We ran PBEsol+DMFT on MgZrCo4 (F-43m) and found that its highest long-lived on-site d-electron moment in the paramagnetic (PM) phase is 0.404 Bohr magnetons, its instantaneous d-shell moment (maximum over sites) is 1.486 Bohr magnetons and its mass enhancement factor is 1.702. We ran DFT-PBEsol on TiAs (P-6m2, no. 187) and found that its density of states N(E) averaged over approximately EF ± 0.2 eV is 0.707 states/eV per atom, its mean magnitude of the group velocity on the Fermi surface is 2.654 10⁵ m/s, its spin polarization around the Fermi energy is -14.97 % and its maximum local spin moment is 0.523 Bohr magnetons. When FeCN2 (R-3m) is calculated with DFT-r2SCAN, the maximum local spin moment is 3.495 Bohr magnetons. When Si3Ge2Sn (P3m1, no. 156) (-1.6% uniaxial strain along [0001]) is calculated with GFN1-xTB (tight binding), the V/N is 24 Å^3/atom.